Calculated properties

[r2SCAN+SOC] TaNbW6 [Imm2], (010) surface, 11.2 Å film: electron work function = 4.78 eV
[DFT (LDA)] ferroelectric lithium metaniobate: computed largest energy gap near the Fermi level = 3.505 eV, computed gap between the highest occupied and lowest unoccupied levels = 3.505 eV; vs experimental value: band gap 4.0 eV (approximate)
[PET-OMAD-S (machine-learned potential)] Ta2W2MoS10 [Cm] (remark: doubtful: it includes the strain energy of another functional's geometry): formation energy from the elements = -1.01 eV/atom
[DFT-PBEsol] Ag2AsBa2Sb [P-6m2]: G_Hill = 29.16 GPa, aggregate Young's modulus Y (VRH) = 72.76 GPa, C11 = 107.4 GPa, C12 = 39.87 GPa, C13 = 26.30 GPa, C33 = 58.01 GPa
[HISS] Cu5Zn2Al, (100) film, about 7 Å thick ({110} on the underlying tetragonal axes), with Sn for the outermost Al: computed bandgap = 0.00 eV
[r2SCAN+SOC] AsPd2Ru2Sb [P-4m2]: volume = 17.2 Å3/atom
[DFT-r2SCAN] AlAs2In3Sb2 [R3m], Ga-on-In substitution (Ga_In) (next to 1 As and 3 Sb), substitution level 1/12: cell parameter a = 4.384 Å, c = 43.14 Å, average distance from the dopant site to its 4 nearest neighbors = 2.594 Å, relative change in volume per atom = -1.341 %
[DFT-r2SCAN] CsCuK4O2Se [P4/mmm], As-on-O substitution (As_O), substitution level 1/8: net spin magnetization integrated over the cell = 1 Bohr magnetons, largest single-site spin moment (m_max) = 0.221 Bohr magnetons